{"formula": "pre-reaction complex of the gas-phase ligand exchange IrF6 + AlCl3 → IrClF5 + AlCl2F", "case": "2S + 1 = 4", "xc": "r²SCAN-D4//ωB97X-D3(BJ)", "remark": "not checked against measurements; strong spin-orbit coupling is left out", "enthalpy relative to the separated reactants at 298 K [kJ/mol]": -68.9}
{"formula": "the product complex of the gas-phase ligand exchange AlF3 + Al(C2H5)3 → Al(C2H5)F2 + Al(C2H5)2F", "case": "singlet", "xc": "r²SCAN-D4//ωB97X-D3(BJ)", "remark": "not checked against measurements", "enthalpy relative to the separated reactants at 298 K [kJ/mol]": -232.7}
{"formula": "reactant complex of the gas-phase abstraction Rh(acac)(cod) + H → Rh(CH3C(O)CHC(CH2)O)(cod) + H2", "case": "doublet; acac: acetylacetonate, cod: 1,5-cyclooctadiene", "xc": "r²SCAN-D4//ωB97X-D3(BJ)", "remark": "not checked against measurements", "enthalpy relative to the separated reactants at 298 K [kJ/mol]": -102.7}
{"formula": "intermediate of the gas-phase ligand exchange Pt(MeCp)(CH3)3 + Al(CH3)2Cl → Pt(MeCp)(CH3)2Cl + Al(CH3)3", "case": "on the singlet surface, new bonds made with the old ones still present", "xc": "r²SCAN-D4//ωB97X-D3(BJ)", "remark": "not checked against measurements", "enthalpy relative to the separated reactants at 298 K [kJ/mol]": 24.7}